DFT results

Task: estimate the r2SCAN+U result for the (001) face of Ni$_{2}$O$_{8}$Te$_{3}$ [C2/c] (outermost layer O, subsurface Te).
Answer: outer atoms move out from slab middle (O) -0.14 Å

Q: What does DFT-r2SCAN give for the (100) face of GaPt$_{2}$Sn [P2$_{1}$/m] (outermost layer Ga, subsurface Sn)?
A: The outer atoms move out from slab middle (Ga) is -0.40 Å.

Task: estimate the r2SCAN+rVV10 result for the (0001) surface of BaAgBi [P63/mmc] (ending in half a plane of Ba over AgBi).
Answer: outer atoms move out from slab middle (Ba) -0.41 Å

Q: What does r2SCAN+rVV10 give for the (100) face of Th3P4-type La$_{3}$Se$_{4}$ (outermost layer half a plane of La, subsurface 2 Se)?
A: The outer atoms move out from slab middle (La) is -0.29 Å.

Task: estimate the DFT-r2SCAN result for the (011) surface of ZnSeO4·H2O [C2/c] (ending in O (out of 3 O) over 2 O (out of 3 O) and SeH).
Answer: outer atoms move out from slab middle (O) -0.13 Å

Q: What does DFT-r2SCAN give for the (100) face of Cs$_{2}$O$_{12}$SrV$_{4}$ [P4/mmm] (outermost layer half a plane of CsSr, subsurface 4 O)?
A: The outer atoms move out from slab middle (Sr) is -0.42 Å and the outer atoms move out from slab middle (Cs) is -0.47 Å.

Task: estimate the DFT-r2SCAN result for the (101) surface of RuAl2 [I4/mmm] (ending in Al over Ru).
Answer: outer atoms move out from slab middle (Al) -0.09 Å

Q: What does DFT-r2SCAN give for the (11-20) surface of SrNi2Al9 [P6/mmm] (ending in half a plane of Al over 2 Al and SrNi2Al3)?
A: The outer atoms move out from slab middle (Al) is 0.08 Å.

Task: estimate the DFT-r2SCAN result for the (110) face of SbTaZr [I4/mmm] (outermost layer half a plane of Ta, subsurface ZrSb).
Answer: outer atoms move out from slab middle (Ta) -0.26 Å

Q: What does r2SCAN+rVV10 give for the (11$\bar{2}$) face of Ba$_{3}$Ca$_{2}$SrTe$_{6}$ [C2/m] (outermost layer Ba3Ca2SrTe6, subsurface Ba3Ca2SrTe6)?
A: The outer atoms move out from slab middle (Ca) is -0.23 Å, the outer atoms move out from slab middle (Ba) is 0.01 Å and the outer atoms move out from slab middle (Sr) is -0.07 Å.

Q: What does DFT-r2SCAN give for the (10-10) surface of Ca3Al3TaSi2O14 [P321] (ending in O over Ca)?
A: The outer atoms move out from slab middle (O) is -0.10 Å.

Task: estimate the DFT-r2SCAN result for the (112) face of tetragonal indium(III) sulfide (outermost layer half a plane of InS$_{2}$, subsurface InS$_{2}$ and S).
Answer: outer atoms move out from slab middle (In) -0.34 Å

Q: What does r2SCAN+rVV10 give for the (110) surface of antifluorite Rb2Se [Fm-3m] (ending in Rb2Se over Rb2Se)?
A: The outer atoms move out from slab middle (Rb) is 0.01 Å and the outer atoms move out from slab middle (Se) is -0.16 Å.

Task: estimate the DFT-r2SCAN result for the (31$\bar{4}$2) face of B$_{6}$O$_{18}$Sr$_{7}$Zr [R$\bar{3}$] (outermost layer 2 O, subsurface O).
Answer: outer atoms move out from slab middle (O) -0.52 Å

Q: What does DFT-r2SCAN give for the (10-11) surface of hcp Co [P63/mmc] (ending in Co over Co)?
A: The outer atoms move out from slab middle (Co) is -0.03 Å.

Task: estimate the DFT-r2SCAN result for the (001) surface of BaMo3O10 [P21/c] (ending in O over O and Ba).
Answer: outer atoms move out from slab middle (O) -0.09 Å

Q: What does r2SCAN+rVV10 give for the (100) face of Ba$_{2}$O [P4/nmm] (outermost layer Ba$_{2}$O, subsurface Ba$_{2}$O)?
A: The outer atoms move out from slab middle (Ba) is 0.08 Å and the outer atoms move out from slab middle (O) is -0.20 Å.

Task: estimate the DFT-r2SCAN result for the (101) face of scheelite-type potassium pertechnetate (outermost layer O, subsurface O, Tc and O).
Answer: outer atoms move out from slab middle (O) -0.10 Å

Q: What does DFT-r2SCAN give for the (101) face of BaIn$_{4}$ [I4/mmm] (outermost layer half a plane of Ba, subsurface In)?
A: The outer atoms move out from slab middle (Ba) is -0.41 Å.

Q: What does r2SCAN+rVV10 give for the (001) face of AsCs$_{3}$Se$_{4}$ [Pnma] (outermost layer Cs, subsurface Se, 2 Se, As and 2 Cs)?
A: The outer atoms move out from slab middle (Cs) is 0.15 Å.

Task: estimate the DFT-r2SCAN result for the (111) face of cubic double perovskite strontium chromium rhenium oxide (outermost layer half a plane of Cr, subsurface SrO$_{3}$).
Answer: outer atoms move out from slab middle (Cr) -0.31 Å

Task: estimate the DFT-r2SCAN result for the (11$\bar{2}$0) face of BaGaO$_{7}$YZn$_{3}$ [P6$_{3}$mc] (outermost layer half a plane of Zn$_{2}$O$_{4}$, subsurface BaYZnGaO$_{3}$).
Answer: outer atoms move out from slab middle (Zn) -0.29 Å

Q: What does DFT-r2SCAN give for the (0001) face of potassium hexafluoroiridate(IV) [P$\bar{3}$m1] (outermost layer K, subsurface 3 F)?
A: The outer atoms move out from slab middle (K) is -0.18 Å.

Task: estimate the DFT-r2SCAN result for the (210) face of BFH$_{4}$NO$_{4}$P [P2$_{1}$3] (outermost layer half a plane of F, subsurface HB$_{2}$O).
Answer: outer atoms move out from slab middle (F) -0.32 Å

Task: estimate the DFT-r2SCAN result for the (110) face of Heusler GaNi$_{2}$Zr [Fm$\bar{3}$m] (outermost layer GaNi2Zr, subsurface GaNi2Zr).
Answer: outer atoms move out from slab middle (Ni) -0.13 Å, outer atoms move out from slab middle (Zr) 0.17 Å and outer atoms move out from slab middle (Ga) -0.03 Å

Task: estimate the DFT-r2SCAN result for the (0001) face of Ni$_{2}$Si$_{3}$ [P6$_{3}$/mmc] (outermost layer half a plane of Si, subsurface Ni).
Answer: outer atoms move out from slab middle (Si) -0.40 Å

Q: What does DFT-r2SCAN give for the (112) face of AlAu$_{2}$InSr [P4/nmm] (outermost layer Al, subsurface Au)?
A: The outer atoms move out from slab middle (Al) is -0.19 Å.

Q: What does DFT-r2SCAN give for the (10$\bar{1}$) face of Bi$_{2}$CaO$_{4}$ [C2/m] (outermost layer O, subsurface O and Bi)?
A: The outer atoms move out from slab middle (O) is -0.18 Å.

Task: estimate the DFT-r2SCAN result for the (1$\bar{1}$0) face of F$_{4}$MgSn [P$\bar{1}$] (outermost layer half a plane of Sn$_{2}$F$_{2}$, subsurface F).
Answer: outer atoms move out from slab middle (Sn) -0.02 Å and outer atoms move out from slab middle (F) 0.00 Å

Task: estimate the DFT-r2SCAN result for the (10$\bar{1}$1) face of ilmenite-type magnesium metagermanate (outermost layer O, subsurface Ge).
Answer: outer atoms move out from slab middle (O) 0.20 Å

Q: What does r2SCAN+U give for the (100) face of manganochromite (manganese chromite) (outermost layer half a plane of Mn, subsurface 2 O)?
A: The outer atoms move out from slab middle (Mn) is -1.18 Å.

Q: What does DFT-r2SCAN give for the (110) face of Co$_{4}$S$_{8}$Sn [F$\bar{4}$3m] (outermost layer half a plane of S, subsurface Co, half a plane of S and Co$_{2}$SnS$_{4}$)?
A: The outer atoms move out from slab middle (S) is -0.04 Å.